Computed values

## Ti2N2FBr, neutral N vacancy (site 2 of 2) in a sheet, 24-atom cell
GGA-PBEsol results
remark: doubtful
net spin magnetization integrated over the cell: 0.333 μB
maximum atom-resolved spin moment: 0.047 μB

## defect chalcopyrite ZnGa2S4 (I-4), Co substituting for Ga (site 2 of 2), 1 in 10
revPBE results
net spin magnetization integrated over the cell: 3.999 μB
maximum atom-resolved spin moment: 2.444 μB